Rb2PH (space group Pnma, no. 62)
functional: r2SCAN+rVV10
mean net atomic charge of Rb from Bader analysis: 0.75 e
mean net atomic charge of P from Bader analysis: -0.88 e
mean net atomic charge of H from Bader analysis: -0.62 e